Crystal & Space group & System & Method & Remark & Result \\
\hline
H-passivated Si(111) (initially one H per top-layer Si) with HCl added at a coverage of 3.5 nm⁻² & - & recoil ejection of SiCl3 from the surface, entire SiCl$_3$ fragment knocked perpendicularly away from the surface, initially held by 1 Si–Si bond with its Si atom 1.10 Å lower than the highest atom, lateral cell area 1.15 nm², 0 K & HSE06 on r2SCAN geometries & the same calculation in r2SCAN missed its lab check on differences between elements' cohesive energies & unrelaxed removal energy of neutral SiCl$_3$ (all atoms fixed) 2.71 eV \\
an adatom of Bi on free-standing monolayer h-BN & - & - & dielectric-dependent range-separated hybrid r2SCAN & such values missed their lab check & (1+/0) defect level above the top of the valence band 1.70 eV; (+1/0) charge transition level relative to the vacuum level -6.15 eV; (0/1-) defect level above the top of the valence band 6.34 eV; (0/-1) charge transition level relative to the vacuum level -1.51 eV \\
amorphous HfO$_2$ surface bearing 6.7 OH groups per nm² & - & reaction Hf(NMe2)4 → HfC8H24N4(H)* (in which the surface's O-H bond parts, with what it took from the surface in brackets; Hf(NMe2)4 = tetrakis(dimethylamido)hafnium) at a full inhibitor layer of 1,2,4-triazole (bound by triazole + OH* → C2H2N3* + H2O; 4.2 per nm²), less one molecule per cell,, at a gas pressure of 10 Pa, in a 1.19 nm² simulation cell & transition-state theory on r2SCAN+rVV10 & not checked against measurements; one patch of a glass that a learned potential made; with estimated vibrations & log10 of the site-normalised forward rate (s⁻¹) at 250 °C, reverse step neglected 4.1 \\
MoF on I-precovered Mo(110) (6.2 I/nm²) & - & simulation cell of 1.12 nm² in the surface plane & r2SCAN+rVV10//rev-vdW-DF2 & the same calculation in rev-vdW-DF2 missed its lab check on clean surfaces & formation energy E$_f$ with respect to solid molybdenum and gaseous HF and H$_2$ 0.22 eV; weakening of adsorption relative to the clean surface (positive if weaker) 0.64 eV \\
Ta & Im$\bar{3}$m, #229 & unsupported 0.7-nm-thick nanosheet with (110) faces, made, slab of 3 atomic layers, ordered O adlayer (6.5 atoms/nm²) on the top surface, 300 K, transport along [1$\bar{1}$$\bar{1}$] & PBEsol on rescaled r2SCAN geometries & not checked against measurements & ballistic conductance per unit width at E − E$_F$ = -0.2 eV 7.66 G₀/nm; ballistic conductance per unit width at E − E$_F$ = -0.1 eV 8.24 G₀/nm; ballistic conductance per unit width at E − E$_F$ = +0.1 eV 8.23 G₀/nm; ballistic conductance per unit width at E − E$_F$ = +0.2 eV 8.56 G₀/nm \\
AlN(10$\bar{1}$0) surface with each top-layer Al capped by one NH$_2$ and each top-layer N by one H & - & gain peak (mostly the antisymmetric C-H stretch of CH3 bonded to Si; the higher in wavenumber of 2 such) in the infrared difference spectrum (after less before, reacting groups only, field normal to the surface, 20 cm-1 line width) of the step N-H* + SiMe3(NMe2) → N-SiMe3* + HNMe2, lateral cell size 0.9 nm² & r2SCAN+rVV10 & the product may have lower forms & harmonic vibrational frequency 3117 cm^-1 \\
H/Ru(0001) (1 ML, fcc hollow) & - & C atom (in C6H12; bonded to H and 2 C, and to Ru of the surface; C-C 1.49 to 1.54 Å, C-surface Ru 2.17 Å) of reacted 3-hexyne (turned into C6H11 (with H from the slab, on H and Ru)), adsorbate coverage of 0.99 per nm² & r2SCAN ΔSCF on r2SCAN+rVV10 geometries & its lab check passed, but had no case like this; other products may be lower & C 1s binding energy (referenced to the Fermi level, calibrated to one measured line) 283.54 eV \\
α-Al$_2$O$_3$ & R$\bar{3}$c, #167 & rhodium at an interstitial site, N↑ − N↓ equivalent to 1 μB at q = +2 and 2 μB at q = +1 & DFT-HSE06 & - & total mass-weighted distortion ΔQ (+2/+1) 1.48 amu^½ Å; ΔR$_{max}$ between charge states +2 and +1 0.13 Å \\
InGaZnO$_4$ & P2/m, #10 & nitrogen-lithium pair ($\mathrm{N_{O}}$–$\mathrm{Li_{Zn}}$), Ga and Zn ordered in rows, charge -1, spin 1/2, on the O site with 2 Ga and 2 Zn at a mean 2.03 Å, about Cs symmetry, nucleus: O with 1 Zn at 2.05 Å and 3 In at 2.15 Å, 2.9 Å from the atom with the most spin & DFT-HSE06 & - & ¹⁷O A-tensor eigenvalue of smallest magnitude -4.45 MHz; intermediate-magnitude principal value of the ¹⁷O hyperfine tensor -4.75 MHz; ¹⁷O principal hyperfine coupling constant (largest in magnitude) -14.8 MHz; core contribution to the ¹⁷O Fermi contact term 2.45 MHz \\
cyclo[CH(SiCl2)CHCHCHCH] adsorbed on Si-terminated C49-TiSi2(021) (axes a < c < b) & - & - & r2SCAN+rVV10//rev-vdW-DF2 & the same calculation in rev-vdW-DF2 missed its lab check & energy of formation from HCl(g), SiH$_4$(g), CH$_4$(g) and H$_2$(g) 3.56 eV \\
aq. reaction producing SiF$_4$ + SiH$_3$(NH$_2$) from HF + SiF$_3$(NHSiH$_3$) & - & 1 molar in pure water, molecules treated as undissociated, explicit solvent omitted & DLPNO-CCSD(T)/CBS//B3LYP-D4 plus ωB97M-V/SMD solvation & checked against only a few measurements; the continuum hydrates HF too weakly & Gibbs free energy of reaction at 25 °C -45.0 kJ/mol \\
Ti(HI)(NH)I$_2$* on N/Ti-terminated TiN(100) & - & - & RPBE//rev-vdW-DF2 & the same calculation in rev-vdW-DF2 missed its lab check; some starts fell apart, so it may be short-lived & ΔE$_f$ [Ti(s), HI(g), NH$_3$(g), H$_2$(g) reference] -3.52 eV \\
the first transition state in the aqueous cleavage of the Si-Si bond of SiH(SiH3)2-SiH3 (a cluster model of silicon) by HF with H3O⁺ & - & 3 further explicit waters, etchant at 1 mol/L, its parts already together, associative path; at this point: Si-F forms and 4 H transfers & ωB97M-V/SMD//B3LYP-D4 & - & Si(central)–Si(leaving) Wiberg index 0.97; IAO charge on the central Si atom 0.27 e; net atomic charge of the leaving Si from IAO population analysis 0.40 e; forming-bond Si–F Wiberg index 0.20 \\
fluorine-on-oxygen substitutional defect in amorphous indium-gallium-zinc oxide (In:Ga:Zn molar ratio of 2:1:1) & - & in place of an O atom that had two Ga neighbors at 1.83 and 1.84 Å and one Zn neighbor at 2.03 Å & DFT-r2SCAN & a learned potential made the glass; not checked against measurements; one site in one model & O-vacancy filling reaction energy vs. ½F$_2$ (q$_{empty}$ = 0, q$_{filled}$ = +1, E$_F$ at CBM, favorable below zero) -4.97 eV; O-vacancy filling reaction energy vs. ½F$_2$ (q$_{empty}$ = +2, q$_{filled}$ = +1, E$_F$ at CBM, favorable below zero) -3.80 eV \\
amorphous In-Zn oxide (In:Zn = 1:5) & - & Zn atom (neighbours O at 1.90, 1.91 and 1.93 Å; nearest metal Zn at 3.09 Å; 2.34 Å from the defect) at an O vacancy (charge +2; the missing O was bonded to 4 Zn; nearest metals Zn at 1.9 Å, Zn at 2.3 Å, Zn at 2.3 Å, Zn at 2.6 Å and Zn at 3.1 Å) & DFT-r2SCAN & not checked against measurements; a learned potential made the glass; without the cell's charged background, about 0.2 eV higher per unit of positive charge; with the core hole its sign may differ & Zn 1s XPS binding energy shift (initial-state approximation) referenced to the mean of all Zn sites in the defect-free film 0.72 eV; initial-state ΔBE(Zn 1s) vs. the same atom without the defect 0.94 eV \\
wurtzite ZnO & P6$_3$mc, #186 & oxygen self-interstitial, charge 0, C1 but nearly Cs symmetry, local vibrational mode: the 4th highest of 4, in a phonon gap & DFT-r2SCAN & its lab check passed, but had no case like this & harmonic wavenumber shift Δν on substituting ¹⁸O for ¹⁶O at the defect's oxygen site -5.1 cm^-1; change in harmonic vibrational wavenumber when one ¹⁶O located 1.47 Å from the defect's oxygen is replaced by ¹⁸O -4.3 cm^-1 \\
the gas-phase reaction MoOCl4 + Si(OCH3)(OSiH3)3 → MoO(OSi(OSiH3)3)Cl3 + CH3Cl & - & second reactant: a molecular model of a methoxy group; surface modeled: silica & transition-state theory with Eckart tunneling on r2SCAN-D4//ωB97X-D3(BJ) & not checked against measurements & log10 of the high-pressure-limit rate constant (cm³ molecule⁻¹ s⁻¹) at 100 °C -41.3; log10 of the high-pressure-limit rate constant (cm³ molecule⁻¹ s⁻¹) at 200 °C -36.1; log10 of the high-pressure-limit rate constant (cm³ molecule⁻¹ s⁻¹) at 300 °C -32.6; log10 of the high-pressure-limit rate constant (cm³ molecule⁻¹ s⁻¹) at 400 °C -30.1 \\
initially bare β-Si3N4(10-10), after adsorbing 6.8 HF per nm² & - & removal of one surface atom as SiF4(g), 1.32 nm² cell & rev-vdW-DF2//r2SCAN+rVV10 & not checked against measurements; a rebuilt layer, which a real surface needn't reach; an upper bound & E$_{rem}$, lowest value among the sites found, any ligands sourced from the surface 5.18 eV \\
alpha-quartz SiO2 & P3221 & interstitial H next to interstitial O, net spin 0 μB at charge +1 and 1 μB at charge 0, in a metastable form at charge 0 & DD-r2SCAN & a lower electronic state was found; one vibration describes it poorly; from an extrapolated curve; such barriers missed their lab check, and real ones can be far lower & classical electron capture barrier at charge +1 from the configuration coordinate diagram 0.07 eV \\
molybdenite (MoS$_2$) & P6$_3$/mmc, #194 & bismuth replacing molybdenum & r2SCAN+rVV10 & - & Bi–S nearest-neighbour bond length for charge -3 2.66 Å; displacement of Bi from the lattice site in charge state -3 0.04 Å \\
Fe substituting for Al at the 180° domain wall on (10$\bar{1}$0) in wurtzite AlN & - & zigzag IDB*, defect charge 0 e, 1 defect/93 Å² of domain wall & LDA on r2SCAN+rVV10 geometries & not checked against measurements & E$_{bind}$ (defect–wall, positive when attractive) 0.030 eV; magnitude of the defect energy difference between the two domains 0.000 eV \\
bare W(110) & - & reaction C4H10O3P* + H2 → BuPO3H2 + H* at a full inhibitor layer of butylphosphonic acid (bound by BuPO3H2 → PC4H10O3* + ½ H2; 5.4 per nm²), 1.48 nm² cell, gas at 10 Pa & transition-state theory on rev-vdW-DF2//r2SCAN+rVV10 & r2SCAN+rVV10 missed its lab check on layers' densities and losses; the loss may only thin the layer & log10 of the site-normalized net reaction rate in s⁻¹ at 150 °C, with competing channels neglected -18.8; log10 of the site-normalized net reaction rate in s⁻¹ at 250 °C, with competing channels neglected -13.1; log10 of the site-normalized net reaction rate in s⁻¹ at 350 °C, with competing channels neglected -9.5; log10 of the site-normalized net reaction rate in s⁻¹ at 450 °C, with competing channels neglected -7.6 \\
surface-bound HCOO on the (211) facet of iridium & - & simulation cell of 1.09 nm² in the surface plane & rev-vdW-DF2 & - & coverage-dependent average formation energy per adsorbate, θ = 8.2 nm⁻², relative to H$_2$O, CH$_4$ and H$_2$ in the gas phase 1.33 eV; coverage-dependent average formation energy per adsorbate, θ = 9.1 nm⁻², relative to H$_2$O, CH$_4$ and H$_2$ in the gas phase 1.53 eV; coverage-dependent average formation energy per adsorbate, θ = 11.0 nm⁻², relative to H$_2$O, CH$_4$ and H$_2$ in the gas phase 1.88 eV \\
reaction Al(C2H5)2(EtCp)* → Al(C2H5)(EtCp)* + C2H5* on Al/Ni-terminated NiAl(110) & - & - & optB88-vdW//rev-vdW-DF2 & this method puts whole depositions too far uphill; a bond is so stretched that an adsorbate may be little more than its pieces & ΔE of reaction with adsorbates at infinite separation -0.06 eV \\